Calculated properties

HfZrO4 (Pc, #7), native O interstitial complexed with a native O interstitial (O_i–O_i), polar orthorhombic phase, Hf and Zr in alternate (001) planes, charge +2, at a 3-fold site of O, C1 symmetry, local vibrational mode: the 3rd highest of 3, mainly a stretch of O-O / r2SCAN meta-GGA (remark: the structure may be metastable in r2SCAN) / share of the mode's kinetic energy (on an O 1.48 Å from the defect's O): 0.48 / share of the mode's kinetic energy (on the O with the 3rd shortest nearest-neighbour distance of the defect's 3): 0.47
OCFO(ads) → CO2(ads) + F(ads) on the Ir(100) surface / harmonic transition-state theory on rev-vdW-DF2 (remark: this method missed its lab check on barriers; the saddle is mainly another motion than the bond's breaking) / log10 of the forward rate constant in s⁻¹ (200 °C): 3.1 / log10 of the forward rate constant in s⁻¹ (300 °C): 4.9 / log10 of the forward rate constant in s⁻¹ (400 °C): 6.2 / log10 of the backward rate constant in s⁻¹ (300 °C, per site at unit coverages): 6.2
ZnO, Re-for-Zn substitution (Re_Zn), in its lowest form at each charge / DD-r2SCAN (remark: not checked against measurements) / transition level above valence band (+3/+2): 2.25 eV / pressure coefficient of the transition level's height above the valence band (+3/+2): -35 meV/GPa / pressure coefficient of the transition level's depth below the conduction band (+3/+2): 50 meV/GPa
antipolar Pbca phase of Hf0.5Zr0.5O2, clamped to the polar phase's (101) plane at 0% biaxial strain, in its own lowest orientation, one quasi-random Hf16Zr16O64 cell / r2SCAN meta-GGA (remark: not checked against measurements) / calculated band gap: 4.49 eV
amorphous In-Zn oxide (In:Zn = 1:5), Zn atom (bonded to 4 O; 2.41 Å from the defect) at interstitial H (charge +1; as a hydroxyl; nearest metals Zn at 2.4 Å, Zn at 2.4 Å, Zn at 2.5 Å, Zn at 2.6 Å and Zn at 2.7 Å) / LAK on r2SCAN geometries (remark: such values missed their lab check; a learned potential made the glass; includes a lasting rearrangement of the glass; the sign means little, as η is near 1) / quadrupole coupling C_Q of ⁶⁷Zn: -25.6 MHz
a-InGaZnO (In:Ga:Zn = 3:1:2), O atom (neighbours Zn at 2.04 Å (which has 5 O), In at 2.10 Å (5 O), In at 2.18 Å (5 O), In at 2.28 Å (5 O); 2.36 Å from the defect) at an O vacancy (charge +2; the missing O was bonded to 4 In; nearest metals In at 2.3 Å, In at 2.4 Å, In at 2.5 Å, In at 2.6 Å and Ga at 3.5 Å), 1 eV broadening, energy scale calibrated to ZnO's measured peak / r2SCAN with a full core hole (remark: such values missed their lab check; a learned potential made the glass) / onset of the O K-edge absorption (where the cross-section reaches 0.25 Mb): 531.47 eV / centroid of the O K-edge absorption (over 528 to 548 eV): 538.45 eV / peak energy of the O K-edge absorption (1st of 4 peaks): 532.7 eV / peak energy of the O K-edge absorption (2nd of 4 peaks): 535.8 eV / peak energy of the O K-edge absorption (3rd of 4 peaks): 538.8 eV / peak energy of the O K-edge absorption (4th of 4 peaks): 545.8 eV
subsurface H_i at the Al-terminated γ-TiAl(110) surface, indices of the four-atom cell, 1.5 H atoms/nm², most stable site 2.15 to 5 Å deep / rev-vdW-DF2 (remark: this method missed its lab check on pure metals) / absorption energy (H taken from gaseous ½ H2, negative if exothermic): -0.13 eV / energy relative to H on the surface: 0.40 eV
sapphire (Al2O3), W at an interstitial site (W_i), net spin 2 μB at charge +2 and 1 μB at charge +1 / HISS (remark: such values missed their lab check) / relaxation energy (charge +2, from the geometry of charge +1): 1.16 eV / Huang Rhys factor (charge +2, from the geometry of charge +1): 13 / effective phonon energy (charge +2, along the +2/+1 configuration coordinate): 79 meV / relaxation energy (charge +1, from the geometry of charge +2): 1.15 eV / Huang Rhys factor (charge +1, from the geometry of charge +2): 13 / effective phonon energy (charge +1, along the +2/+1 configuration coordinate): 78 meV